Q: What does EAM (force field) give for a W$_2$Mo(100) slab (space group C2/m) (19.1 Å film)?
A: The surface energy is 2.68 J/m².

Task: estimate the rev-vdW-DF2 result for a 2D sheet of rhombohedral Bi1 Ge1 Sb1 Te4 (space group R3m) (1-layer-thick film).
Answer: mean distance to the nearest neighbour 3.000 Å, height between the outermost atoms 11.24 Å and lattice constant a 4.271 Å